Simulation summary

* Ni(CH3N(CH2)CH2CH(CH3)O) adsorbed on Ni(111): rev-vdW-DF2 shortest bond between an Ni atom of the adsorbate and an Ni atom of the surface 2.29 angstrom, d(O_ads–Ni_surf), shortest 1.98 angstrom, r(Ni–C) within the adsorbate 1.89 angstrom, r(Ni–N) within the adsorbate 1.94 angstrom, maximum C-N bond length within the adsorbate 1.49 angstrom, largest C-C bond length inside the adsorbate 1.53 angstrom
* atomic Ni adsorbed on Al/Ni-terminated NiAl(110) precovered with 2.4 Ni(Cp) per nm², in-plane cell area 1.64 nm²: rev-vdW-DF2 shortest bond between an Ni atom of the adsorbate and an Ni atom of the surface 2.29 angstrom, d(Ni_ads–Al_surf), shortest 2.48 angstrom